Simulation summary

Task: estimate the r2SCAN result for Tl2MgMnO6 (R-3).
Answer: calculated least direct gap 1.56 eV

As measured, VMoO5 (P4/n) has an optical gap of 0.9 eV (direct allowed extrapolation, lower of two edges, photoacoustic spectroscopy).
Q: What does HSE06 give for VMoO5 (P4/n)?
A: The calculated least direct gap is 3.10 eV.

When Cu3SbS4 (I-42m) is measured, the band gap is 0.74 eV (famatinite, 298 K).
Q: What does HSE06 give for famatinite Cu3SbS4?
A: The calculated least direct gap is 0.42 eV.

Task: estimate the HSEsol result for vacancy-ordered double perovskite Rb2PdBr6.
Answer: calculated least direct gap 1.49 eV, density 4.52 g/cm³ and energy above competing phases -40 meV/atom

Q: What does r2SCAN give for RbHfOF3 (P21/m)?
A: The calculated least direct gap is 5.73 eV.

Task: estimate the PBE result for MnHf2O5 (Cmcm).
Answer: calculated least direct gap 2.25 eV

Q: What does HSE06 give for Cs2TiCl6 (Fm-3m)?
A: The calculated least direct gap is 3.63 eV.

In experiments on K2O2 (Cmce), the density is 2.4 g/cm³.
Q: What does HSE06 give for K2O2 (Cmce)?
A: The calculated least direct gap is 4.08 eV, the density is 2.39 g/cm³ and the energy above competing phases is -120 meV/atom.

Task: estimate the r2SCAN+U result for LiFe2SbO6 (Fdd2).
Answer: calculated least direct gap 2.04 eV

Q: What does HSE06 give for LiMnBi (P4/nmm)?
A: The calculated least direct gap is 1.22 eV.

Task: estimate the HSE06 result for BaTm2S4 (Pnma) (remark: 4f levels left out).
Answer: calculated least direct gap 2.62 eV

Q: What does HSE06 give for double perovskite Sr2InReO6?
A: The calculated least direct gap is 1.47 eV.

Q: What does HSEsol give for BaAl2SiTe6 (P1)?
A: The calculated least direct gap is 2.33 eV, the density is 4.96 g/cm³ and the energy above competing phases is 34 meV/atom.

Q: What does r2SCAN give for DyTaO4 (C2/c) (remark: 4f levels left out)?
A: The calculated least direct gap is 4.78 eV.

As measured, ZrI2 (α (β-MoTe2 type), P21/m) has a band gap of 0.1 eV (approximate, electrical).
Q: What does HSE06 give for ZrI2 (R-3)?
A: The calculated least direct gap is 0.85 eV.

Q: What does r2SCAN+U give for TlCoF3 (Pm-3m)?
A: The calculated least direct gap is 3.91 eV.

Task: estimate the HSE06 result for Lu2Se3 (Pnma).
Answer: calculated least direct gap 1.45 eV

Task: estimate the HSE06 result for PbThF6 (P-6m2).
Answer: calculated least direct gap 6.19 eV, density 7.99 g/cm³ and energy above competing phases 85 meV/atom

Q: What does HSE06 give for Rb2NiPdF6 (P4/mmm)?
A: The calculated least direct gap is 3.71 eV and the density is 4.97 g/cm³.

Q: What does HSE06 give for ZrVF6 (Fm-3m)?
A: The calculated least direct gap is 3.30 eV.

Task: estimate the HSEsol result for PdTeCl (Pmmn).
Answer: calculated least direct gap 1.32 eV, calculated band gap with spin-orbit coupling 0.90 eV, density 5.61 g/cm³ and energy above competing phases 22 meV/atom

Q: What does HSE06 give for LaAgOSe (P4/nmm)?
A: The calculated least direct gap is 2.17 eV.

Q: What does PBE give for Lu(OH)2Cl (P21/m)?
A: The calculated least direct gap is 4.83 eV.

Q: What does HSE06 give for Na2H2F3(HF2) (C2/m)?
A: The calculated least direct gap is 9.21 eV, the density is 2.10 g/cm³ and the energy above competing phases is 18 meV/atom.

Task: estimate the HSE06 result for CsTl2TaS4 (P-42c).
Answer: calculated least direct gap 3.47 eV

Task: estimate the r2SCAN result for Bi2OSe2 (Pnma).
Answer: calculated least direct gap 1.49 eV

Q: What does HSE06 give for anhydrite (CaSO4)?
A: The calculated least direct gap is 8.60 eV.

Q: What does HSE06 give for Cs3TaS4 (P213)?
A: The calculated least direct gap is 4.02 eV, the density is 3.87 g/cm³ and the energy above competing phases is 24 meV/atom.

In the lab, SrSi2O2N2 (P1) shows a band gap of 5.88 eV.
Q: What does HSE06 give for SrSi2O2N2 (Cmc21)?
A: The calculated least direct gap is 5.43 eV.

In the lab, NaBeSb (Ni2In type, P63/mmc) shows a density of 3.71 g/cm³ (directly measured density).
Task: estimate the HSEsol result for NaBeSb (P4/nmm).
Answer: calculated least direct gap 1.06 eV and density 4.08 g/cm³

Task: estimate the HSE06 result for NaTaS3 (Cmcm).
Answer: calculated least direct gap 0.53 eV

Task: estimate the HSE06 result for SiH3Cl (Cmc21).
Answer: calculated least direct gap 6.84 eV